{"formula": "SrMgZnGa2", "sg": "I-4m2", "xc": "HSE", "remark": "without LO-TO splitting", "highest zone-center phonon frequency [cm⁻¹]": 239}
{"formula": "HfAgCuIn", "sg": "F-43m", "xc": "GGA-PBEsol", "remark": "without LO-TO splitting", "highest zone-center phonon frequency [cm⁻¹]": 154}
{"formula": "AuCu5Ga2", "sg": "I4/mmm", "xc": "MACE-MPA-0 (machine-learned potential)", "remark": "without LO-TO splitting", "highest zone-center phonon frequency [cm⁻¹]": 219}
{"formula": "K2AgRhH6", "sg": "P-3m1", "case": "on the lattice of Rb2AgRhH6", "xc": "PET-OMAD-S (machine-learned potential)", "remark": "without LO-TO splitting", "highest zone-center phonon frequency [cm⁻¹]": 1824}